Simulation summary

[LDA] TaMoN2 in P-6m2: calculated band gap = 0.0 eV
[PBEsol] InGaAl2P4 in I-42m: formation energy = -0.4 eV per atom